Simulation summary

NaLiCa2In2F12 (space group P3) by DFT-r2SCAN → energy of mixing from NaCaInF6 and LiCaInF6 in the P3 structure 2.665 meV/atom